Computed values

YSF (Pnma) (under biaxial strain of -2% in the (001) plane) was studied in r²SCAN, where its unit-cell edge length a equals 11.22 Å, its cell parameter along the b axis equals 3.941 Å, its unit cell dimension c equals 5.392 Å, its D$_{calc}$ equals 3.900 g cm⁻³, its mean NN distance equals 2.408 Å and its shortest center-to-vertex distance in the S coordination polyhedron equals 2.711 Å. Experimentally, unstrained YSF (hexagonal β, P63/mmc) has a density of 3.97 g/cm³ (X-ray density). Within HSE06+D3(BJ), ordered In$_{0.5}$Ga$_{0.5}$S$_{0.75}$Se$_{0.25}$ (Cm) (under biaxial strain of +2% in the (100) plane) is found to have a calculated band gap of 1.40 eV.